According to r2SCAN ΔSCF on r2SCAN+rVV10 geometries, a surface Ir atom (bonded to 9 Ir, and to B of the adsorbate; 0.1 Å above the adsorbate-free surface's top heavy atom) beside reacted BMe3 (split into C2H6B (on Ir) and CH3 (on Ir)) on uncovered (111) face of iridium (surface concentration Γ = 0.98 nm⁻²) (remark: its lab check passed, but had no case like this; other products may be lower) has a BE(Ir 4f7/2) relative to the Fermi edge with single-line experimental calibration of 60.37 eV, an iridium 4f7/2 core-electron binding energy shift (ΔCEBE) from the same level in the substrate of -0.44 eV, an Ir 4f7/2 initial-state shift vs. the substrate line of -0.53 eV and a final-state (screening) contribution to the Ir 4f7/2 binding energy shift from the substrate line of 0.09 eV.